Computed values

We ran harmonic transition-state theory on RPBE//rev-vdW-DF2 on the reaction Ru(EtCp)(dmpd)* → Ru(dmpd)* + (EtCp)* on Ru(10-15) precovered with 5.9 O per nm² (1.69 nm² cell, dmpd: 2,4-dimethylpentadienyl) (remark: the barrier may be far too high, as the path may not begin at the reactant's lowest pose; the layer rearranges into a higher form than its reference, and a lower one may exist; the search may have missed a lower arrangement of the layer; may be too fast, as any rise to the separated fragments isn't counted) and found that its log₁₀ of the reaction probability per gas-surface collision at 300 °C, without blocking by the layer is -21.1.

When the dissociation of adsorbed MoF5 into adsorbed MoF4 and F on C2H5-precovered Mo(110) (3.6 C2H5 per nm²) (1.12 nm² cell) is calculated with harmonic transition-state theory on RPBE//rev-vdW-DF2 (remark: may be too fast, as any rise to the separated fragments isn't counted), the log₁₀ of the reaction probability per gas-surface collision at 300 °C, without blocking by the layer is 0.0.

When H2* dissociation to 2 H* on Ir(211) + 2.2 hfac/nm² (1.82 nm² cell, hfac: hexafluoroacetylacetonate) is calculated with harmonic transition-state theory on rev-vdW-DF2 (remark: this method missed its lab check on clean surfaces' barriers; any barrier to entering the layer is left out; the saddle is mainly another motion than the bond's breaking), the log₁₀ of the reaction probability per gas-surface collision at 300 °C, without blocking by the layer is 0.0.

We ran harmonic transition-state theory on RPBE//rev-vdW-DF2 on the reaction CH3CH2I* → CH3CHI* + H* on Rh(111) precovered with 1.9 (Cp) per nm² (1.57 nm² cell) (remark: any barrier to entering the layer is left out; only an estimate, as no saddle converged; may be too fast, as any rise to the separated fragments isn't counted; a reactant or product has no intact minimum; further bonds break past the saddle) and found that its log₁₀ of the reaction probability per gas-surface collision at 300 °C, without blocking by the layer is -9.8.